Task: estimate the PBEsol on r2SCAN+rVV10 geometries result for an unsupported (011) nanosheet comprising 8 cationic layers of orthorhombic Pca21-HfO2 (polarization along c, 2 F⁻ adsorbed on the positive surface and 2 O replaced by F on the negative surface per 37 Å² cell) (remark: not checked against measurements; includes the effect of the field from its faces' net charge; it may have no barrier to the lower form; only metastable).
Answer: slab excess energy over the bulk crystal and isolated HF and H2O at 0 K, divided by the combined area of both faces 0.750 J/m^2 and E_form referenced to monoclinic P21/c bulk and free molecular HF and H2O at 0 K 277.4 meV per cation

Q: What does one-shot HSE06 on r2SCAN+rVV10 orbitals and geometries give for an unsupported (111) nanosheet comprising 2 cationic layers of orthorhombic Pca21-Hf0.5Zr0.5O2 (bare slab with optimized in-plane lattice, c as the polar axis, Hf planes alternating with Zr planes, areas and positive/negative faces defined as cut) (remark: not checked against measurements; the film left that phase as it relaxed, and what it became depends on the search)?
A: The surface excess energy per unit area relative to the parent crystal, averaged over both sides is 0.835 J/m^2 and the energy with respect to the bulk monoclinic (P21/c) phase is 657.4 meV per cation.

Task: estimate the PBEsol on r2SCAN+rVV10 geometries result for a free-standing (011) film of 8 cation layers cut from polar orthorhombic (Pca21) ZrO2 (polar axis c, with 1 × (O²⁻ added on the positive face and O²⁻ taken off on the negative face) per 38 Å² cell) (remark: not checked against measurements; includes the effect of the field from its faces' net charge; it may have no barrier to the lower form; only metastable).
Answer: surface excess energy per unit area relative to the parent crystal, averaged over both sides 1.591 J/m^2 and energy with respect to the bulk monoclinic (P21/c) phase 521.9 meV per cation